DFT results

Calculations on a Cl atom (in ClSi; bonded to Si) of reacted Si2Cl6 (split into ClSi (on Ta), 5 × Cl (on Ta) and Si (on Ta)) on bare Ta(110) (coverage 0.81 per nm²) with RPBE ΔSCF on r2SCAN+rVV10 geometries (remark: its lab check passed, but had no case like this; other products may be lower) yield a core-level Cl 2p3/2 binding energy (from the Fermi level, calibrated to one measured line) of 198.79 eV.
Calculations on the reaction Ni(Cp)* → Ni(cyclo[CCHCHCHCH])* + H* on Si-terminated NiSi2(111) precovered with 15.6 Ni per nm² (slab cell with a surface area of 1.15 nm²) with harmonic transition-state theory on rev-vdW-DF2 (remark: this method missed its lab check on clean surfaces' barriers) yield a log10 of the forward rate constant in s⁻¹ (200 °C) of 4.3, a log10 of the forward rate constant in s⁻¹ (300 °C) of 5.8, a log10 of the forward rate constant in s⁻¹ (400 °C) of 6.8 and a log10 of the backward rate constant in s⁻¹ (300 °C, per site at unit coverages) of 12.2.